monoclinic hafnium dioxide [P21/c], N replacing O, charge +4, at a 3-fold site of O, C1 symmetry, local vibrational mode: the 2nd highest of 2, an asymmetric O-N-O stretch by r2SCAN meta-GGA (remark: its lab check passed, but had no case like this) → mode frequency (harmonic) 929 cm-1, localised-mode wavenumber in the harmonic approximation for ¹⁵N rather than ¹⁴N on the defect's N site 910 cm-1
Fe substituting for Mo in free-standing monolayer 2H-MoSe2 by rev-vdW-DF2 → ground-state charge for electron chemical potential at midgap 0.00 e
antipolar orthorhombic (Pbca) Hf0.5Zr0.5O2 with Ga on 12.5% of the cation sites and Ta on 12.5% of the cation sites, stress-free, one quasi-random Hf12Zr12Ga4Ta4O64 cell by r2SCAN meta-GGA (remark: not checked against measurements) → smallest of the three pseudocubic lattice parameters 4.975 Å, intermediate pseudo-cubic cell parameter 5.043 Å, longest edge of the pseudocubic cell 5.196 Å
AlMe3 adsorbed on Mo(110), with half a layer of O in threefold hollows (2×1), coverage 0.89 per nm², intact by rev-vdW-DF2 (remark: not checked against measurements; at best metastable, as a reacted form is lower in r2SCAN+rVV10) → binding energy relative to ½ Al2Me6(g) (negative = more stable than the free dimer) -0.81 eV
iPr-dad adsorbed on Ni/Si-terminated NiSi(111), iPr-dad: 1,4-diisopropyl-1,4-diazabutadiene by r2SCAN+rVV10//rev-vdW-DF2 (remark: the same calculation in rev-vdW-DF2 missed its lab check; the surface itself rearranges) → E_ads (negative if bound) -4.00 eV, E_form (ref. CH4(g), NH3(g), H2(g)) 5.40 eV
low-density amorphous InGaZnO4 (5.24 g/cm³), Ga atom (bonded to 4 O; 3.58 Å from the defect) at interstitial H (charge +1; as a hydroxyl; nearest metals Ga at 2.5 Å, Zn at 2.7 Å, In at 2.9 Å, Ga at 3.0 Å and In at 3.0 Å) by r2SCAN meta-GGA (remark: not checked against measurements; a learned potential made the glass; without the cell's charged background, about 0.2 eV higher per unit of positive charge; with the core hole its sign may differ) → Ga 1s binding energy shift in the initial-state approximation, relative to the Ga mean in the pristine film -0.03 eV, initial-state Ga 1s core-level binding energy shift relative to the same atom in the defect-free structure 0.06 eV
scission of surface-bound AlH(CH3)2Br into surface-bound AlH(CH3)Br and CH3 on the Al/Sc termination of Al3Sc(111) by RPBE//rev-vdW-DF2 (remark: this method puts whole depositions too far uphill) → ΔE_rxn (species adsorbed separately) 0.08 eV
α-gallium(III) nitride, Sb replacing N, net spin 2 μB at charge +2 and 1 μB at charge +1 by r2SCAN meta-GGA (remark: the spin is unsure) → ΔQ in the one-dimensional configuration coordinate diagram (+2/+1) 1.53 amu^½ Å, ΔR_max between charge states +2 and +1 0.08 Å
cassiterite (stannic oxide), Au replacing Sn, charge +1, no free-carrier scattering, 1e20 defects/cm³ by r2SCAN + T-matrix and Boltzmann transport (remark: this method missed its lab check on dopants that give free carriers) → average defect scattering rate of 1.5 THz phonons from mass contrast alone 0.46 ns⁻¹, average defect scattering rate of 2 THz phonons from mass contrast alone 2.2 ns⁻¹, average defect scattering rate of 3 THz phonons from mass contrast alone 30 ns⁻¹, average defect scattering rate of 4 THz phonons from mass contrast alone 23 ns⁻¹, average defect scattering rate of 6 THz phonons from mass contrast alone 17 ns⁻¹, average defect scattering rate of 8 THz phonons from mass contrast alone 14 ns⁻¹
silicon-I, substitutional B paired with substitutional In, charge -1, C3v symmetry, local vibrational mode: the only one, 2-fold degenerate by r2SCAN meta-GGA → mode frequency (harmonic) 660 cm-1, harmonic wavenumber for a supercell of 64 lattice sites with single-k-point sampling 651 cm-1, ω_harm (defect B: ¹¹B → ¹⁰B) 686 cm-1
zircon-type ZrSiO4, K in an interstitial position by DD-RSH-CAM (remark: a lower state may be missing; the carriers may be the host's own; this method missed its lab check on levels) → emission linewidth at 300 K for hole capture by the 0 charge state 0.66 eV
the first intermediate in the aqueous cleavage of the Si-O bond of SiF3-OSiH3 (a cluster model of SiO2) by OH⁻ with N(CH3)4⁺, 3 further explicit waters, etchant at 1 mol/L, its parts already together, associative path; at this point: adduct by ωB97M-V/SMD//B3LYP-D4 → WBI(Si–O_leaving) 0.64, partial charge on the central Si from IAO population analysis 1.98 e, partial charge on the leaving oxygen from intrinsic atomic orbital analysis -1.01 e
aqueous Si(OSiH3)2(OCH3)-OSiH3 + HF reaction (Si–O cleavage, SiO2 cluster model), 3 further explicit waters, etchant at 1 mol/L, associative path by r2SCAN-D4/SMD//B3LYP-D4 (remark: this method missed its lab check) → free energy of activation ΔG_act (25 °C, max. rise from reactants or any prior minimum) 58.8 kJ/mol, log10 of the per-bond transition state theory rate in s⁻¹ at 25 °C in 1 M etchant 2.5
amorphous Si3N4 with 4.3 NH2 and 4.3 NH per 100 Å² of surface, reaction N-H* + HfCp(OMe)3 → N-Hf(C5H5)(OMe)2* + MeOH (HfCp(OMe)3 = (cyclopentadienyl)trimethoxohafnium) at a full inhibitor layer of acetic acid (bound by AcOH + NH2* → C2H3O2* + NH3; 4.3 per nm²), less one molecule per cell,, 1.16 nm² cell by r2SCAN+rVV10 (remark: one patch of a glass that a learned potential made; the slab has a lower form) → net Bader charge of the reacting N atom at the TS -2.16 e, net Bader charge of the reacting H atom at the TS 0.56 e, net Bader charge of the reacting Hf atom at the TS 2.59 e, net Bader charge of the reacting O atom at the TS -1.21 e
vacuum-separated Hf0.5Zr0.5O2 (100) slab containing 6 cation planes and constructed from the non-centrosymmetric orthorhombic structure (space group Pca2_1), polar axis c, Hf and Zr in alternate planes, 1×2 cell, bare, doped with 2 Gd for Hf and 1 O vacancy per 51 Å² cell, dopants in the second cation layer at the face with the lower vacuum level before doping by one-shot HSE06 on r2SCAN+rVV10 orbitals and geometries (remark: not checked against measurements; the doped film is only metastable) → E_sol vs. Gd2O3 (bixbyite, consumed) and HfO2 (monoclinic, released) 0.560 eV per Gd
monoclinic HfO2(010) between W(110) electrodes with 5.6 more O per nm², W atom (bonded to 1 O at 2.04 Å and 10 W at 2.71 to 3.18 Å; bonded to the added O; 4.4 Å into the electrode from the electrode's outer plane) at interstitial O (3.5 Å into the electrode from the electrode's outer plane) in a stack by LAK ΔSCF on r2SCAN geometries (remark: atoms' shifts narrowly missed their lab check; one small model of the interface) → W 4f CLS vs. the same atom with the defect absent 0.20 eV
bare alpha-Al2O3 (0001), Cl atom (bonded to Al of the surface) of reacted SiHCl3 (split into Cl2HSi (on Al and O) and Cl (on Al)), coverage 0.73 per nm² by r2SCAN on r2SCAN+rVV10 geometries (remark: other products may be lower) → ground-state QTAIM charge of Cl -0.83 e, Q_Bader of Cl (final state, incl. core-hole charge) 0.02 e, change in adsorbate Bader electron population from the ground state to the core-hole state (overestimates electron transfer) 0.12
N-decorated O vacancy near the interface of amorphous Al2O3 on amorphous InGaZnO4, 5.1 Å into the amorphous Al2O3 from interface 2 by r2SCAN meta-GGA (remark: one site in one model; includes a wider rearrangement of the stack; an unsure charge correction; the same calculation in HSE06 missed its lab check) → Fermi level above the amorphous InGaZnO4 VBM at which charge states +4 and +2 have equal formation energy 0.90 eV
CHC(O)O* → CO2* + CH* on Cu(111) by harmonic transition-state theory on optB88-vdW//rev-vdW-DF2 (remark: the same calculation in rev-vdW-DF2 missed its lab check on barriers) → log10(k_1/s⁻¹), forward step, T = 200 °C 6.1, log10(k_1/s⁻¹), forward step, T = 300 °C 7.4, log10(k_1/s⁻¹), forward step, T = 400 °C 8.3, log10 of the reverse rate constant in s⁻¹ at 300 °C, per site at unit coverages 5.0
reaction ScCl3(g) → ScCl2(g) + Cl(g) by B2GP-PLYP-D3(BJ)//ωB97X-D3(BJ) (remark: not checked against measurements) → bond dissociation energy at 0 K 5.31 eV
gas-phase reaction [Be(NH2)2]2 → 2 Be(NH2)2 by a collision-limit estimate on ωB97M-V//PBE0-D3(BJ) (remark: not checked against measurements) → common logarithm of an upper bound on the high-pressure-limit rate constant in s⁻¹ at 200 °C -3.2, common logarithm of an upper bound on the high-pressure-limit rate constant in s⁻¹ at 300 °C 0.6, common logarithm of an upper bound on the high-pressure-limit rate constant in s⁻¹ at 400 °C 3.3
Ru(0001), with a full layer of H in fcc hollows, N atom (in C10H31N5Ta, which has no bond to the surface; bonded to 2 C and Ta; N-C 1.44 to 1.45 Å, N-Ta 2.02 Å) of reacted Ta(NMe2)5 (turned into C10H31N5Ta (with H from the slab, with no bond to the surface)), coverage 0.99 per nm² by r2SCAN on r2SCAN+rVV10 geometries (remark: other products may be lower; the hole is probably overscreened in this small cell; a charge-transfer final state, so the main line may lie higher) → Q_Bader of N (final state, incl. core-hole charge) -1.18 e, change in adsorbate Bader electron population from the ground state to the core-hole state (overestimates electron transfer) 0.82
Si-terminated fluorite CoSi2(111) / 4 atomic planes of bcc Mo(110) / Si-terminated fluorite CoSi2(111) junction, listed from the bottom up, matched at 8:15:8 surface cells, strained by up to 3%, each crystal's close-packed rows turned from the last one's by 5° then 5°, the two leads aligned by LAK + Landauer transport (remark: the same calculation in r2SCAN missed its lab check on sharp joins of pure metals; an idealized interface) → specific resistance 2.73 fΩ m², average electron reflection coefficient 68.7 %, G/A (Landauer) 0.2514 ×10¹⁵ S/m²
Cu substituting for Si at the (211) twin boundary in C11b MoSi2, substituting for Si 3.4 Å from the boundary plane, one solute atom per 0.85 nm² by r2SCAN meta-GGA (remark: not checked against measurements) → ΔE_seg from a substitutional site in bulk MoSi2 (negative = attractive) -0.30 eV
gas-phase reaction Ru(C2H5)Cp(CO) + Si(OH)2(OSiH3)2 → RuH(OSi(OH)(OSiH3)2)(C2H5)Cp(CO), second reactant: a molecular model of a geminal silanol; surface modeled: silica by transition-state theory with Eckart tunneling on r2SCAN-D4//ωB97X-D3(BJ) (remark: not checked against measurements) → log10 k_HPL at 100 °C (k in cm³/molecule/s) -23.2, log10 k_HPL at 200 °C (k in cm³/molecule/s) -22.0, log10 k_HPL at 300 °C (k in cm³/molecule/s) -21.1, log10 k_HPL at 400 °C (k in cm³/molecule/s) -20.5
aqueous oxidation of the Si-H bond of SiH-H on an edge of a ten-atom cage cut from silicon and capped with H, as on a (100) face (a cluster model of silicon) by HO2⁻, 3 further explicit waters, etchant at 1 mol/L, multistep oxidation by LC-ωPBE-D3(BJ)/SMD//B3LYP-D4 (remark: this method missed its lab check) → free energy of activation ΔG_act (25 °C, max. rise from reactants or any prior minimum) 100.2 kJ/mol, log10 of the per-bond transition state theory rate in s⁻¹ at 25 °C in 1 M etchant -4.8
the product complex of the gas-phase ligand exchange Ir(acac)(CO)2 + AlCl3 → IrCl(CO)2 + Al(acac)Cl2, singlet; acac: acetylacetonate by ωB97X-D3(BJ) → length of the Ir–O bond that is cleaved in the reaction 4.72 Å, Mayer bond order for the iridium–oxygen bond that undergoes cleavage in the reaction 0.00, length of the Al–Cl bond that is cleaved in the reaction 2.35 Å, Mayer bond order for the aluminum–chlorine bond that undergoes cleavage in the reaction 0.62, Ir–Cl separation for the bond created by the reaction 2.37 Å, Mayer bond order of the Ir–Cl bond formed in the reaction 0.52
non-crystalline In–Ga–Zn oxide with [In]:[Ga]:[Zn] = 10:1:1, O atom (bonded to 4 In; 2.77 Å from the defect) at an O vacancy (charge +2; the missing O was bonded to 2 In, 1 Ga and 1 Zn; nearest metals Zn at 1.9 Å, In at 2.3 Å, In at 2.5 Å, Ga at 2.5 Å and Ga at 3.6 Å) by LAK on r2SCAN geometries (remark: such values missed their lab check; a learned potential made the glass) → ¹⁷O quadrupolar coupling constant C_Q 1.65 MHz
HfF4 on clean monoclinic WO3(001), coverage 0.92 per nm², intact by r2SCAN+rVV10 (remark: not checked against measurements; partly dissociated, with a bond stretched by over 18%) → adsorption energy E_ads (negative = exothermic) -2.05 eV
gaseous MoCl4(OMe)⁺, singlet, cation of: tetrachloro(methoxo)molybdenum by ωB97X-D3(BJ) → net Hirshfeld charge on the Mo atom 0.85 e, least positive chlorine partial atomic charge (Hirshfeld) -0.02 e, most positive stockholder (Hirshfeld) charge of any Cl atom 0.03 e, Hirshfeld charge on the methoxy ligand 0.14 e
substitutional F at the O site in a-InGaZnO with In:Ga:Zn = 1:2:1, mean over sites, Fermi level at the conduction band minimum, against ½F2 and ½O2 by HISS (remark: a learned potential made the glass; not checked against measurements; some of its traps are shallow in r2SCAN, and may ionise in a larger cell) → defect formation energy E^f[X^q] for q = -1 0.11 eV
short-circuited capacitor of tetragonal P4mm BaTiO3(001) with TiC(001) electrodes, 16 cation planes thick, ending in TiO2 below and BaO above, rock-salt TiC strained to fit the film, abrupt single-domain model, polarized toward the top interface by RPBE on r2SCAN+rVV10 geometries (remark: the same calculation in HSE06 missed its lab check; the electrode is strained by up to 8.2%; a band edge may be pinned at the Fermi level) → n-type Schottky barrier with polarisation pointing away from the interface 0.67 eV, n-type SBH (polarization into the interface) 0.25 eV, hole Schottky barrier height with polarization pointing away from the interface 1.23 eV, hole barrier Φ_h at the interface with positive bound polarization charge 1.65 eV